NbAu₄Zn [P4/mmm]
functional: r2SCAN meta-GGA
interband ε_2 at 0.5 eV: 82
interband ε_2 at 0.75 eV: 45
interband ε_2 at 1 eV: 40
interband ε_2 at 1.25 eV: 31
interband ε_2 at 1.5 eV: 18
interband ε_2 at 2 eV: 11

K₃Zn₂F₇ [I4/mmm]
functional: r2SCAN meta-GGA
electron band mass: 0.52 m_e

Ag₂PdF₅ [Immm]
functional: r2SCAN shifted to the HSE06 gap
refractive index for 589 nm light polarised parallel to the a-axis: 3.39
index of refraction along b at a wavelength of 589 nm: 1.92
n_c(589 nm): 1.95

YMgRh₂Si₂ [P3̄m1]
functional: r2SCAN meta-GGA
electron occupation of the 4d subshell per yttrium atom: 2.1
occupied Y 4d band centre relative to E_F: -2.39 eV
electron occupation of the 4d subshell per rhodium atom: 8.5
occupied Rh 4d band centre relative to E_F: -3.24 eV
electron occupation of the 3p subshell per silicon atom: 3.0
occupied Si 3p band centre relative to E_F: -3.60 eV

BaLa₂CrN₄ [Cmcm]
functional: r2SCAN meta-GGA
electric field gradient (EFG) V_zz at barium nuclei: 12.0 ×10²¹ V/m²
EFG asymmetry (Ba): 0.72
magnitude of the Ba quadrupole coupling constant: 68.6 MHz
highest nuclear quadrupole resonance frequency of barium: 37.2 MHz
electric field gradient (EFG) V_zz at lanthanum nuclei: 3.57 ×10²¹ V/m²
EFG asymmetry (La): 0.11

ScRu₂B₃ [Cmcm]
functional: r2SCAN meta-GGA
unscreened Drude plasma energy: 2.27 eV
smallest principal value of unscreened ħω_p: 1.62 eV
ħω of the lowest plasmon: 23.84 eV
solar-weighted absorptance of an optically thick sample: 48 %
VLT (10 nm film): 15 %
hyperbolic bandwidth: 0.04 eV

C11H11AgN2O3S [P-1]
functional: HSE06 hybrid DFT
computed direct band gap: 2.59 eV
computed band-gap energy (incl. SOC): 2.58 eV

Ba₃Po₂Se [P3̄m1]
functional: r2SCAN+rVV10
electron band mass: 0.39 m_e